DFT results

Hf3Zr3B3N2 (#8) | hybrid DFT (HSE06) (remark: doubtful: it includes the strain energy of another functional's geometry) | mixing enthalpy with respect to C2/m Zr6B3N2 and C2/m Hf6B3N2: 2.440 meV/atom